Simulation summary

| Formula | Symmetry | System | Theory | Remark | Result |
|---|---|---|---|---|---|
| a-SiO$_2$ with a surface OH coverage of 4.1 per nm² | - | reaction O-H* + Si2H6 → O-SiH3* + SiH4, 1.45 nm² cell | optB88-vdW//r²SCAN+rVV10 | r2SCAN+rVV10 missed its lab check on barriers; a higher saddle may lie on the way; an unconfirmed saddle; one patch of a glass that a learned potential made; the slab has a lower form | ΔE‡ (from the adsorbed state) 1.92 eV; ΔE$_{TS}$ (vs. separated reactants) 1.21 eV |
| ruthenium metal (Ru) | P6$_3$/mmc, no. 194 | in biaxial tension in (10-10), equal strains in the plane, free along its normal | r²SCAN | past the first instability in r2SCAN | strain energy at 15% biaxial strain 822.9 meV/atom; strain energy at 16% biaxial strain 895.3 meV/atom |
| amorphous InGaZnO4 of low density (5.53 g/cm³) | - | Zn atom (bonded to 4 O; 3.24 Å from the defect) at interstitial H (charge +1; as a hydroxyl; nearest metals Zn at 2.5 Å, In at 2.6 Å, Zn at 2.6 Å, Ga at 2.7 Å and Zn at 2.9 Å) | HSE06 on r²SCAN geometries | such values missed their lab check; a learned potential made the glass; the structure isn't a minimum in HSE06; includes a lasting rearrangement of the glass | QCC C_Q for Zn-67 20.8 MHz |
| gas-phase ion-pair formation e⁻ + S(OH)(OiPr) → S(OiPr)⁺ + OH⁻ + e⁻ | - | - | r²SCAN-D4//ωB97X-D3(BJ) | not checked against measurements | thermochemical reaction threshold ΔE(0 K) 9.60 eV |
| m-HfO$_2$ (space group P21/c) with substitutional La at 3.12% of cation sites and F at 1.56% of anion sites | - | stress-free, one quasi-random Hf31LaO63F cell | r²SCAN+rVV10 | - | average effective coordination number of F 2.8; average bond distance of F to its bonded neighbors 2.187 Å |
| the reaction SiH4* → SiH3* + H* on Si-terminated C54-TiSi2(111) precovered with 3.7 N(CH3)2 per nm² | - | 1.36 nm² cell | r²SCAN+rVV10//rev-vdW-DF2 | the same calculation in rev-vdW-DF2 missed its lab check on clean surfaces' barriers; an adsorbed state may be short-lived; it may split as it lands; the barrier may be far too high, as the top wasn't joined to the reactant; no saddle, as the path falls straight to the products | E$_{max}$(proposed path) − E(adsorbed reactant) 0.41 eV |
| gas-phase dissociation WF6(SMe2)⁺ (in loosely held pieces) → WF6 + Me2S⁺ | - | - | ωB97M-V//ωB97X-D3(BJ) | not checked against measurements | E$_{diss}$ at 0 K 0.24 eV |
| gas-phase reaction ZnCl2 + H2S → ZnCl(SH) + HCl | - | - | transition-state theory on r²SCAN-D4//PBE0-D3(BJ) | not checked against measurements; the saddle lies below the separated products; the barrier from the reactants' complex may be much higher | log10 of the pseudo-first-order rate constant in s⁻¹ at 100 Pa of co-reactant and 200 °C 2.3; log10 of the pseudo-first-order rate constant in s⁻¹ at 100 Pa of co-reactant and 300 °C 2.6; log10 of the pseudo-first-order rate constant in s⁻¹ at 100 Pa of co-reactant and 400 °C 2.8 |